trigonal CaCu₂S₂ (space group #164); r2SCAN meta-GGA; fixed-lattice el-ph contribution to dE_g/dT at room temperature: -0.09 meV/K; constant-volume zero-point band-gap renormalisation: -66 meV; explicit electron-phonon contribution to the Eg shift at room temperature (zero-point plus thermal): -68 meV
B1 CaS; r2SCAN meta-GGA; fixed-lattice el-ph contribution to dE_g/dT at room temperature: -0.32 meV/K; constant-volume zero-point band-gap renormalisation: -148 meV; explicit electron-phonon contribution to the Eg shift at room temperature (zero-point plus thermal): -196 meV
GaAl4P5 (space group Imm2); r2SCAN meta-GGA; dE_g/dT at room temperature: -0.34 meV/K; energy gap shift due to zero-point motion: -86 meV; ΔEg at room temperature relative to the static-lattice gap: -152 meV; Eg(300 K) − Eg(0 K): -66 meV; mean ε∞: 7.70
rhombohedral Y₃InO₆ (space group #148); r2SCAN meta-GGA; fixed-lattice el-ph contribution to dE_g/dT at room temperature: -0.60 meV/K; constant-volume zero-point band-gap renormalisation: -457 meV; explicit electron-phonon contribution to the Eg shift at room temperature (zero-point plus thermal): -549 meV
tetragonal GeS₂ (space group #122); r2SCAN meta-GGA; fixed-lattice el-ph contribution to dE_g/dT at room temperature: -1.08 meV/K; constant-volume zero-point band-gap renormalisation: -243 meV; explicit electron-phonon contribution to the Eg shift at room temperature (zero-point plus thermal): -451 meV
tetragonal AgZn₂AlTe₄ (space group #121); r2SCAN meta-GGA; dE_g/dT due to thermal expansion at room temperature: -0.11 meV/K; thermal-expansion term of the zero-point band-gap renormalisation: -17 meV; band gap shift at room temperature due to zero-point and thermal lattice expansion: -39 meV
YAB (YAl₃(BO₃)₄) (space group #155); r2SCAN meta-GGA; fixed-lattice el-ph contribution to dE_g/dT at room temperature: -0.56 meV/K; constant-volume zero-point band-gap renormalisation: -1152 meV; explicit electron-phonon contribution to the Eg shift at room temperature (zero-point plus thermal): -1250 meV
AuGeAs (space group C2); r2SCAN meta-GGA; dE_g/dT at room temperature: -0.32 meV/K; energy gap shift due to zero-point motion: -39 meV; ΔEg at room temperature relative to the static-lattice gap: -109 meV; Eg(300 K) − Eg(0 K): -70 meV; mean ε∞: 24.50